| Crystal | Symmetry | Case | Theory | Remark | Result |
|---|---|---|---|---|---|
| gaseous SnF(OH)2 | - | name: fluorodihydroxotin | binary-encounter-Bethe (BEB) theory on G0W0 levels//ωB97X-D3(BJ) | not checked against measurements | electron-impact ionization rate coefficient (Maxwellian electrons, kT = 2 eV) 1.2e-16 m³/s; electron-impact ionization rate coefficient (Maxwellian electrons, kT = 3 eV) 1.2e-15 m³/s; electron-impact ionization rate coefficient (Maxwellian electrons, kT = 5 eV) 9e-15 m³/s; electron-impact ionization rate coefficient (Maxwellian electrons, kT = 10 eV) 5.2e-14 m³/s |
| wurtzite GaN | P63mc | As on N's site next to Ca on Ga's site, charge +3, atom: As with 2 N at 1.89 to 2.18 Å, 1 Ga at 2.39 Å and 1 Ca at 2.62 Å, part of the defect | HSE06 ΔSCF on r²SCAN geometries | such values missed their lab check | core-level As 3d binding-energy shift (relative to As on Ga's site at charge +2) -1.70 eV |
| (111)-oriented germanium in which every top surface atom carries one H atom | - | etch step (*Ge)GeH2Cl + HF(g) + H2O(g) → *GeH + GeH2ClF(g) + H2O(g) (HF breaking the last Ge-Ge back bond, with H2O as the proton's relay), 1.25 nm² surface cell | rev-vdW-DF2//r²SCAN+rVV10 | r2SCAN+rVV10 missed its lab check on barriers; a barrierless path may exist | activation barrier (from the adsorbed state) 1.44 eV; transition-state energy (relative to the separated reactants) 0.66 eV; reverse barrier (from the adsorbed products) 1.00 eV |
| HCHO(a) → CH2(a) + O(a) on the Rh(111) surface with a preadsorbed fluorine density of 11.9 atoms/nm² | - | surface cell area 1.01 nm² | r²SCAN+rVV10//rev-vdW-DF2 | not checked against measurements; the slab's lower magnetic state isn't used | reaction energy (each species adsorbed separately) 1.19 eV |
| a-SiO2 at a surface coverage of 4.1 OH/nm² | - | reaction O-H* + O-Pd(hfac)* → (O)2Pd* + Hhfac (later ligand exchange; following O-H* + Pd(hfac)2 → O-Pd(hfac)* + Hhfac; the grafted Pd is bonded to one O and one OH of the surface), 1.45 nm² supercell | r²SCAN+rVV10 | may be largely strain; one patch of a glass that a learned potential made | length of the new Pd-O bond in the product 1.89 Å |
| (0001)-oriented β-Si3N4 with 6.0 NH2 and 6.0 NH surface species per nm² | - | band of the Si-N stretch of NH2 bonded to Si (mixed with the motion of the slab's own bonds; the lower in wavenumber of 2 such; one mode per cell) at the reacting site after the step N-H* + Hf(NEtMe)4 → N-Hf(NEtMe)3* + HNEtMe, cell area 1.5 nm² | r²SCAN+rVV10 | the product may have lower forms; less sure, as it couples to atoms that were held | share of the named motion in the band 78 % |
| three-coordinated Si defect (2 × Si, 1 × O neighbors) near the interface of Si(001) with Al2O3 | - | 0.6 Å into the Si from interface 1, the upper (001) face of Si against Al2O3, total charge -1, reaction: Si-H → H in one of that atom's back bonds | r²SCAN + harmonic transition-state theory | one path at one site in one model; a carrier stays in the bands, so the reacting atoms have another charge; only H's modes are counted, with one too many at the saddle; no tunnelling; the same calculation in HSE06 missed its lab check | kinetic isotope effect on the forward rate, hydrogen over deuterium (at 125 °C) 1.4; kinetic isotope effect on the forward rate, hydrogen over deuterium (at 400 °C) 1.2 |
| rutile SnO2 | P42/mnm | Rh on Sn's site, charge 0, spin 1/2, about D2h symmetry, nucleus: Sn with 6 O at 2.05 to 2.10 Å, 3.7 Å from the atom with the most spin, mean of 4 alike | HSE06 hybrid DFT | - | net spin on the atom (in its Voronoi cell) -0.001 electrons; net s spin on the atom (in its PAW sphere) -0.001 electrons; net p spin on the atom (in its PAW sphere) -0.001 electrons |
| P | Cmce, #64 | black-P-type (axes a < c < b), uniaxial tensile stress along [100] | r²SCAN+rVV10 | past the first instability in r2SCAN+rVV10 | distance between the P-P neighbours that the load stretches most (at 22.5% tensile strain) 2.421 Å; distance between the P-P neighbours that the load stretches most (at 25% tensile strain) 2.432 Å; distance between the P-P neighbours that the load stretches most (at 27.5% tensile strain) 2.448 Å; distance between the P-P neighbours that the load stretches most (at 30% tensile strain) 2.462 Å |
| amorphous SiBCN containing 8 atomic percent hydrogen (modeled as Si28B24N54C8H10) | - | reaction B-C + CH3OH → B-OCH3 + H-C of one molecule with one B-C bond, for a single B–C bond of 1.6 Å chosen as representative, the attacked B having 2 N and 1 C nearest neighbours and the leaving C having 2 B and 2 Si, at 92°, 118° and 121° to the bond | r²SCAN on r²SCAN+rVV10 geometries | barely checked against measurements; the glass is a bond-switching model; this glass's gap and easiest reactions may be those of defects; probably about 0.2 eV too low, to judge by coupled cluster on molecules | transition-state energy (relative to the free gas and the empty glass) 2.85 eV |
| GaSb | - | iridium incorporated on the gallium sublattice | r²SCAN+rVV10 | - | Bader charge of the Ir atom (defect charge +1) -0.69 e; Bader charge of the Ir atom (defect charge 0) -0.75 e; Bader charge of the Ir atom (defect charge -1) -0.81 e |
| *CH3NH2 → *CH3NH + *H on the Si/Ti-terminated Ti5Si3(0001) facet | - | - | r²SCAN+rVV10//rev-vdW-DF2 | the same calculation in rev-vdW-DF2 missed its lab check; run without spin, with rev-vdW-DF2's change with spin added; the program warned about an electronic state | activation barrier from the adsorbed reactant 0.73 eV; energy of the transition state relative to the gas-phase reactant -0.80 eV |
| amorphous HfO2 surface at a coverage of 6.7 OH per nm² | - | surface O atom (bonded to 2 Hf, and to Ga of the adsorbate; 1.7 Å below the adsorbate-free surface's top heavy atom) beside intact adsorbed GaCl3, surface coverage 0.84 nm⁻² | r²SCAN on r²SCAN+rVV10 geometries | one small patch, and a learned potential made the glass; a bond of the surface opens | Bader charge of O (ground state) -1.31 e; Bader charge of O (with the core hole, counting its charge) -0.79 e |
| gaseous TiF(NMe2) | - | name: (dimethylamido)fluorotitanium | binary-encounter-Bethe (BEB) theory on G0W0 levels//ωB97X-D3(BJ) | not checked against measurements | electron-impact ionization rate coefficient (Maxwellian electrons, kT = 2 eV) 8.1e-16 m³/s; electron-impact ionization rate coefficient (Maxwellian electrons, kT = 3 eV) 4.4e-15 m³/s; electron-impact ionization rate coefficient (Maxwellian electrons, kT = 5 eV) 2.2e-14 m³/s; electron-impact ionization rate coefficient (Maxwellian electrons, kT = 10 eV) 1e-13 m³/s |
| bare Co(0001) | - | reaction F* + BF2* → BF3 (ligand's removal by a reducing agent's fragment; following BF3 → BF2* + F*; the grafted B is bonded to two Co of the surface), 0.84 nm² cell | transition-state theory on r²SCAN+rVV10 | not checked against measurements | log10 of the rate constant of crossing the barrier in s⁻¹ (100 °C) 6.6; log10 of the rate constant of crossing the barrier in s⁻¹ (200 °C) 7.9; log10 of the rate constant of crossing the barrier in s⁻¹ (300 °C) 8.8; log10 of the rate constant of crossing the barrier in s⁻¹ (400 °C) 9.4 |
| additional hafnium atom in the amorphous Ta50Si20N30 matrix | - | initially placed in the largest voids and relaxed, averaged over sites | r2SCAN meta-GGA | a learned potential made the glass | Bader charge of Hf (at the easiest hop's saddle) 1.41 e; Bader volume of Hf (at the easiest hop's saddle) 14.6 Å³; magnetic moment of Hf (at the easiest hop's saddle) 0 μB; distance from Hf to its nearest atom (at the easiest hop's saddle) 2.25 Å |
| Si2Cl6 on an isolated monolayer of WS2 | - | associative (non-dissociative) adsorption at 0.72 nm⁻² | r²SCAN+rVV10 | not checked against measurements | adsorption energy (negative if bound) -0.47 eV |
| TiN/Al0.86B0.14N/TiN stack in short circuit ((0001)-oriented wurtzite film, Ti-terminated (111) electrodes) | - | 8 cation planes thick, ordered alloy with zigzag chains of the rarer cation, rock-salt TiN strained to fit the film, single domain, at the interface that the polarization points toward | r²SCAN+rVV10 | not checked against measurements; an interface reacted; the film reconstructed here | distance from the film's outermost cations to the electrode's first plane 2.50 Å; buckling of the electrode's first plane 0.12 Å; Bader charge of the nearer half of the electrode 4.13 e/nm²; mean Bader charge of the film's outermost N -2.37 e; greatest height of the film's N beyond its outermost cations 1.17 Å |
| rhombohedral Bi2Se3 | R-3m | B on Bi's site | HSE06 hybrid DFT | a further charge may be stable; this method missed its lab check | only stable charge 0.00 e |
| loss of one H atom from adsorbed HCOOH to the Ru(0001) surface, leaving HCOO* and H*, at a PF3 precoverage of 2.9 per nm² | - | surface cell area 1.02 nm² | rev-vdW-DF2 | this method missed its lab check on clean surfaces' barriers; any barrier to entering the layer is left out | energy of the transition state relative to the gas-phase reactant -0.60 eV |
| Cu diffusion along the coherent interface of Al(111) with Ti-terminated TiN(111) | - | matched at 1:1 surface cells, rotated by 0°, TiN strained by -5.6% and -5.6% | RPBE | the same calculation in r2SCAN missed its lab check; an idealized interface | migration barrier of the pair of substitutional Cu and a vacancy on Al sites (along [-101]) 0.42 eV; migration barrier of the pair of substitutional Cu and a vacancy on Al sites (along [1-21]) 0.42 eV |
| initially clean Ag(100) after adsorption of 0.8 O atoms per nm² | - | 1.33 nm² surface cell | r²SCAN+rVV10 | from a provisional projection | mean ICOHP of the intact back bonds to Ag before the modification (surface Ag bonded to 1 O of the added atoms) -0.65 eV; mean ICOHP of the intact back bonds to Ag after the modification (surface Ag bonded to 1 O of the added atoms) -0.58 eV |
| CH3C(CH2)CH3 adsorbed on Al-terminated θ-CuAl2(001) precovered with 2.7 (Cp) per nm² | - | surface cell area 1.83 nm² | optB88-vdW//rev-vdW-DF2 | the same calculation in rev-vdW-DF2 missed its lab check on clean surfaces; the clean surface's cell may differ in width; it binds differently on the clean surface | change in adsorption energy from the clean surface (positive if weaker) 0.38 eV |
| gaseous Cu(MeCp)2⁻ | - | singlet, anion of: bis(methylcyclopentadienyl)copper | ωB97X-D3(BJ) | - | shortest Cu-C distance (center to ligand) 2.068 Å; longest Cu-C distance (center to ligand) 3.028 Å; MeCp-Cu-MeCp angle 140 degrees |
| reaction Zr(CH3NCH2)(N(CH3)2)3* → Zr(N(CH3)2)3* + CH3NCH2* on Al-terminated D023-ZrAl3(110) | - | - | r²SCAN+rVV10//rev-vdW-DF2 | the same calculation in rev-vdW-DF2 missed its lab check | activation barrier from the adsorbed reactant 0.90 eV |
| substitutional F at the O site in low-density amorphous InGaZnO4 (ρ = 5.24 g/cm³) | - | mean over 3 sites with 1 Ga + 1 Zn around the defect's anion | HSE06 hybrid DFT | a learned potential made the glass; not checked against measurements; a lower hop is often missed; one hop doesn't show how mobile it is | lowest single-hop barrier (charge +1, F moves to another place) 0.79 eV |
| clean Si(100)-p(2×2) with buckled dimers | - | Cl atom (in Cl2Si; bonded to Si; one of 2 alike) of the adsorbed product of the step SiCl3* → SiCl2* + Cl* (earlier: Si2Cl6 dissociates at its bond to SiCl3; SiCl3 = trichlorosilyl), surface coverage 0.85 nm⁻² | r²SCAN ΔSCF on r²SCAN+rVV10 geometries | its lab check passed, but had no case like this; the product may have lower forms | core-level Cl 2p3/2 binding energy (from the vacuum level of the adsorbate-free surface, calibrated to one measured line) 204.23 eV |
| corundum (Al2O3) | - | mercury incorporated on the aluminum sublattice, spin-polarized, total moment 1 μB at charge state -2 and 0 μB at charge state -3 | DD-r²SCAN | such values missed their lab check | relaxation energy (charge -2, from the geometry of charge -3) 1.48 eV; Huang Rhys factor (charge -2, from the geometry of charge -3) 29; effective phonon energy (charge -2, along the -2/-3 configuration coordinate) 42 meV; relaxation energy (charge -3, from the geometry of charge -2) 1.40 eV; Huang Rhys factor (charge -3, from the geometry of charge -2) 29; effective phonon energy (charge -3, along the -2/-3 configuration coordinate) 40 meV |
| substitutional F on the Se site in a freestanding puckered GeSe monolayer | - | - | rev-vdW-DF2 | the same atoms are lower as another defect; an unsure charge correction; such values missed their lab check | transition level above valence band (-1/-2) 1.54 eV; transition level below conduction band (-1/-2) -0.35 eV; transition level relative to the vacuum level (-1/-2) -3.17 eV |
| AlN | - | boron incorporated on the aluminum sublattice neighboring silicon incorporated on the aluminum sublattice, C1 geometry, q = -1 | HSE06 at r²SCAN's lattice | - | bond length Si-N (the shortest at the defect) 1.685 Å; mean distance from B to 3 N neighbours (for the defect's B) 1.662 Å |
| single As atom adsorbed on a suspended 2H-MoS2 monolayer | - | - | rev-vdW-DF2 | the same atoms are lower as another defect; not checked against measurements | binding energy of the free neutral atom to the sheet (positive if bound) 0.65 eV |
| amorphous In-Ga-Zn-O (In:Ga:Zn = 4:1:1) | - | Zn atom (bonded to 4 O; 3.10 Å from the defect) at an O vacancy holding one H (charge -1; as H on metal; the missing O was bonded to 1 In and 2 Ga; nearest metals Ga at 1.6 Å, In at 1.7 Å, Ga at 2.1 Å, In at 3.5 Å and In at 3.6 Å) | r2SCAN meta-GGA | not checked against measurements; a learned potential made the glass; it may ionize in a larger cell; metals trap two of the electrons, and in HSE06 such forms are almost never as stable as charge +1; without the cell's charged background, about 0.2 eV higher per unit of positive charge; with the core hole its sign may differ | initial-state Zn 1s binding-energy shift (relative to its element's mean in the defect-free film) 0.33 eV; initial-state Zn 1s binding-energy shift (relative to the same atom without the defect) -0.07 eV |